First-principles data

Within transition-state theory on HSE06-D3(BJ)//r²SCAN+rVV10, the etch step (*Si)2(*SiH)Si(NH2) + HF(g) → (*Si)2SiF(NH2) + *SiH2 (HF breaking the Si-Si dimer bond) on H-Si(100) surface (2×1, 1 H on each dimer atom) (1.18 nm² cell) (remark: r2SCAN+rVV10 missed its lab check on barriers) is found to have a common logarithm of the rate in s⁻¹ per empty site for crossing the barrier from the gas at 1 Torr and 25 °C of -17.0, a common logarithm of the rate in s⁻¹ per empty site for crossing the barrier from the gas at 1 Torr and 250 °C of -8.4, a common logarithm of the rate in s⁻¹ per empty site for crossing the barrier from the gas at 1 Torr and 600 °C of -3.8, a log10 of the elementary-step rate constant in s⁻¹ from the adsorbed state at T = 25 °C of -14.5, a log10 of the elementary-step rate constant in s⁻¹ from the adsorbed state at T = 250 °C of -2.5 and a log10 of the elementary-step rate constant in s⁻¹ from the adsorbed state at T = 600 °C of 3.9. Within transition-state theory on ωB97M-V//r²SCAN+rVV10 with a CCSD(T) cluster correction, the reaction O-Mo(NMe2)3* + H2O → O-Mo(NMe2)2(OH)* + HNMe2 (co-reactant's ligand exchange; following O-H* + Mo(NMe2)4 → O-Mo(NMe2)3* + HNMe2; the grafted Mo is bonded to one O of the surface) on α-cristobalite SiO2(101) with 4.9 single silanols per nm² (1.63 nm² cell) (remark: r2SCAN+rVV10 missed its lab check on barriers; a lower path may exist; the products lie above the transition state) is found to have a lg(r/s⁻¹) per free surface site, gas → TS, 1 Torr, 100 °C of 4.8, a lg(r/s⁻¹) per free surface site, gas → TS, 1 Torr, 200 °C of 4.0, a lg(r/s⁻¹) per free surface site, gas → TS, 1 Torr, 300 °C of 3.5, a lg(r/s⁻¹) per free surface site, gas → TS, 1 Torr, 400 °C of 3.1, a log10 k_ads→TS (k in s⁻¹) at 100 °C of 8.9 and a log10 k_ads→TS (k in s⁻¹) at 200 °C of 9.5. The reaction GeH2(g) + Cl* → GeH2Cl* (insertion in a surface bond) at a surface Ge atom next to Si on Cl-covered Si(001)-2×1 (2.36 nm² cell) was studied in transition-state theory on ωB97M-V//r²SCAN+rVV10 with a CCSD(T) cluster correction (remark: not checked against measurements; a barrierless path may exist), where its lg(r/s⁻¹) per free surface site, gas → TS, 1 Torr, 400 °C equals 2.8, its lg(r/s⁻¹) per free surface site, gas → TS, 1 Torr, 600 °C equals 2.6, its lg(r/s⁻¹) per free surface site, gas → TS, 1 Torr, 800 °C equals 2.5, its lg(r/s⁻¹) per free surface site, gas → TS, 1 Torr, 1000 °C equals 2.5, its log10 k_ads→TS (k in s⁻¹) at 400 °C equals 11.2 and its log10 k_ads→TS (k in s⁻¹) at 600 °C equals 11.5. Within transition-state theory on HSE06-D3(BJ)//r²SCAN+rVV10, the etch step (*Ge)2(*GeF)GeF + HF(g) → (*Ge)(*GeF)GeF2 + *GeH (HF breaking the Ge-Ge back bond) on Ge(100)-(2×1), with one F on each dimer atom (1.28 nm² cell) (remark: r2SCAN+rVV10 missed its lab check on barriers) is found to have a common logarithm of the rate in s⁻¹ per empty site for crossing the barrier from the gas at 1 Torr and 25 °C of -19.0, a common logarithm of the rate in s⁻¹ per empty site for crossing the barrier from the gas at 1 Torr and 250 °C of -9.5, a common logarithm of the rate in s⁻¹ per empty site for crossing the barrier from the gas at 1 Torr and 600 °C of -4.4, a log10 of the elementary-step rate constant in s⁻¹ from the adsorbed state at T = 25 °C of -16.6, a log10 of the elementary-step rate constant in s⁻¹ from the adsorbed state at T = 250 °C of -4.1 and a log10 of the elementary-step rate constant in s⁻¹ from the adsorbed state at T = 600 °C of 2.5.